Computed values

Q: What does transition-state theory on r2SCAN+rVV10 give for the reaction [C8H17S]* + Hf(NMe2)4 → NMe2* + [C8H17S]Hf(NMe2)3 (Hf(NMe2)4 = tetrakis(dimethylamido)hafnium) at a full inhibitor layer of 1-octanethiol (bound by OctSH + OH* → C8H17S* + H2O; 4.2 per nm²), less one molecule per cell, on amorphous HfO2 surface bearing 6.7 OH groups per nm² (surface cell area 1.19 nm², p = 10 Pa) (remark: not checked against measurements; from a constrained structure, not a true saddle; one patch of a glass that a learned potential made; the products lie above the transition state; with estimated vibrations)?
A: The Arrhenius Ea of the reaction from the adsorbed state at 250 °C is 0.69 eV, the log10 of the attempt frequency for reaction from the adsorbed state in s⁻¹ at 250 °C is 7.5, the log10(k/s⁻¹) from the adsorbed state at 250 °C is 0.9, the log10 of the rate constant of the reverse reaction in s⁻¹ at 250 °C is 12.8 and the log10 γ (γ = reaction probability per collision) at 250 °C is -12.3.